DFT results

| crystal | space group | functional | result |
|---|---|---|---|
| Mn₅Ti₃O₁₆ | Cm, #8 | r²SCAN+U shifted to the HSE06 gap | photon energy at which the direct absorption coefficient reaches 1 μm⁻¹ 3.38 eV; computed E_onset − Eg 0.10 eV; photon energy at which the direct absorption coefficient reaches 10 μm⁻¹ 3.70 eV; direct optical absorption coefficient α at λ = 589 nm 0.00 per μm; maximum theoretical PV efficiency for a 0.5-micrometer-thick absorber (direct absorption only) 1.7 % |
| ErNiGa₂ | Cmcm, #63 | r2SCAN | electronic DOS at the Fermi energy 0.36 per eV per atom |
| Tl₂NiGeO₆ | C2/m, #12 | r²SCAN+U | largest on-site spin moment (sphere-integrated) 1.70 Bohr magnetons |
| MgHg₃S₄ | P4̄3m, #215 | r²SCAN+rVV10 | volume 24.8 Å3/atom |
| Ti₈TaBi₂ | C2/m, #12 | r2SCAN | formation enthalpy -0.12 eV per atom |
| SrCaGaGe | Amm2, #38 | r2SCAN | Bader volume averaged over Sr sites 21.2 Å³; Bader volume averaged over Ca sites 16.6 Å³; Bader volume averaged over Ga sites 35.3 Å³; Bader volume averaged over Ge sites 37.7 Å³ |
| Cs₂(UO₂)₂(SO₄)₃ | P4̄2₁m, #113 | HSE06 | computed band-gap energy 4.24 eV |
| TiICl₃ | P2₁/m, #11 | r²SCAN+rVV10 | electron effective mass me* at 8° from c 3.8 m₀; electron effective mass along b 6.6 m₀; electron effective mass at 8° from the normal to the bc plane 7.5 m₀ |